{"compound": "sapphire (aluminium oxide)", "system": "fluorine in an interstitial position, charge state +1, free-carrier scattering neglected, defect concentration 1 × 10²⁰ cm⁻³, directionally averaged", "method": "HSE06 (partly with r²SCAN force constants) + T-matrix and Boltzmann transport", "remark": "the same calculation in r2SCAN missed its lab check on dopants that give free carriers; the defect's scattering is probably a little low; may not be converged in the phonon mesh", "lattice thermal conductivity κL at 300 K for a boundary mean free path of 20 nm [W m⁻¹ K⁻¹]": 10.7, "lattice thermal conductivity κL at 300 K for a boundary mean free path of 100 nm [W m⁻¹ K⁻¹]": 16.4, "lattice thermal conductivity κL at 300 K for a boundary mean free path of 1000 nm [W m⁻¹ K⁻¹]": 23.4}
{"compound": "one Na atom adsorbed on bare β-Mo2N-type tetragonal W2N(001)", "method": "RPBE", "remark": "the same calculation in r2SCAN+rVV10 missed its lab check on barriers; the surface is metastable, as it has a lower form", "minimum activation energy for surface diffusion by hopping [eV]": 0.134}